{"compound": "Mg2ZnF6", "space_group": "#164", "method": "r2SCAN shifted to the HSE06 gap", "photon energy hν at the 1 per micron onset of direct absorption [eV]": 8.57, "calculated offset of the absorption onset above the band gap [eV]": 0.61, "photon energy hν at the 10 per micron onset of direct absorption [eV]": 9.22, "direct absorption coefficient at 589 nm [per μm]": 0.00, "maximum theoretical PV efficiency for a 0.5-micrometer-thick absorber (direct absorption only) [%]": 0.0}
{"compound": "BaCa2Ge2", "space_group": "#11", "method": "DFT (r2SCAN)", "reflectance at a wavelength of 450 nm [%]": 50, "reflectance at a wavelength of 550 nm [%]": 48, "reflectance at a wavelength of 633 nm [%]": 44, "reflectance at a wavelength of 650 nm [%]": 43}
{"compound": "C12H8Br2CuN2O5", "space_group": "#2", "method": "r2SCAN+rVV10", "enthalpy of formation [eV/atom]": -0.32}
{"compound": "Ac3Pt4Si2", "space_group": "#12", "method": "DFT (r2SCAN)", "enthalpy of formation [eV/atom]": -1.19}
{"compound": "Mn4ZnAlC2", "space_group": "#187", "method": "DFT (r2SCAN)", "average interband dielectric loss factor ε″ over the 800–2500 nm band": 42}
{"compound": "TaRuSi", "space_group": "#189", "method": "DFT (r2SCAN)", "average QTAIM charge of Ta [e]": 1.35, "average QTAIM charge of Ru [e]": -0.94, "average QTAIM charge of Si [e]": -0.41}
{"compound": "Ca2PdAg", "space_group": "#123", "method": "DFT (r2SCAN)", "enthalpy of formation [eV/atom]": -0.48}
{"compound": "CuGa2Se3I", "space_group": "#8", "method": "r2SCAN+rVV10", "electron effective mass along b [m_0]": 0.16, "me* (3° from [001]) [m_0]": 0.22, "effective electron mass at 3° to the a* axis [m_0]": 0.29}
{"compound": "LaBTeO5", "space_group": "#61", "method": "r2SCAN shifted to the HSE06 gap", "refractive index along the a axis at 589 nm": 1.95, "refractive index along the b axis at 589 nm": 1.98, "refractive index n in the crystallographic c direction at λ = 589 nm": 2.00}
{"compound": "AuO", "space_group": "C2/m", "method": "r2SCAN+rVV10 shifted to the HSE06 gap", "long-wavelength refractive index": 3.31, "electronic dielectric constant": 11.0, "refractive index n (λ = 589 nm)": 2.61, "zero-frequency electronic birefringence Δn(0)": 1.624, "birefringence Δn at 589 nm": 1.439, "photon energy hν at the 1 per micron onset of direct absorption [eV]": 1.35}
{"compound": "Sc2MgCu2", "space_group": "P4/mbm", "method": "DFT (r2SCAN)", "C11 [GPa]": 112, "C12 [GPa]": 68.1, "C13 [GPa]": 62.3, "C33 [GPa]": 104, "C44 [GPa]": 17.3, "C66 [GPa]": 31.0}
{"compound": "TaV2Sn", "space_group": "#123", "method": "DFT (r2SCAN)", "EFG Vzz (Ta) [×10²¹ V/m²]": -25.6, "tantalum electric field gradient (EFG) asymmetry parameter": 0.00, "absolute value of the nuclear quadrupole coupling constant of tantalum [MHz]": 1963, "highest Ta NQR frequency [MHz]": 421, "EFG Vzz (V) [×10²¹ V/m²]": -6.07, "vanadium electric field gradient (EFG) asymmetry parameter": 0.30}
{"compound": "Co3PdSb8", "space_group": "P2/m", "method": "DFT (r2SCAN)", "unscreened intraband plasma energy [eV]": 3.46, "lowest unscreened intraband plasma energy over electric-field directions [eV]": 2.44, "first (lowest) plasmon energy [eV]": 17.32, "solar absorptivity of the opaque material [%]": 46, "visible light transmittance of a 10 nm film [%]": 16, "width of the photon-energy range with hyperbolic dispersion [eV]": 0.15}
{"compound": "CaCu2", "space_group": "#12", "method": "DFT (r2SCAN)", "plasma frequency ωp [eV]": 5.15, "RMS Fermi velocity [×10⁵ m/s]": 6.56, "product of electrical resistivity ρ and carrier mean free path λ [×10⁻¹⁶ Ω m²]": 12.8, "smallest principal plasma frequency [eV]": 3.87, "ωp,max [eV]": 5.71, "ρλ along the most favorable axis [×10⁻¹⁶ Ω m²]": 10.3}
{"compound": "InCrSeF2", "space_group": "P4/mmm", "method": "DFT (r2SCAN)", "width of the photon-energy range with hyperbolic dispersion [eV]": 0.38, "average interband dielectric loss factor ε″ over the 800–2500 nm band": 2.5}
{"compound": "Sr2FeGa3", "space_group": "#194", "method": "DFT (r2SCAN)", "plasma frequency ωp [eV]": 2.20, "RMS Fermi velocity [×10⁵ m/s]": 3.60, "product of electrical resistivity ρ and carrier mean free path λ [×10⁻¹⁶ Ω m²]": 38.9, "smallest principal plasma frequency [eV]": 1.77, "ωp,max [eV]": 2.87, "ρλ along the most favorable axis [×10⁻¹⁶ Ω m²]": 22.4}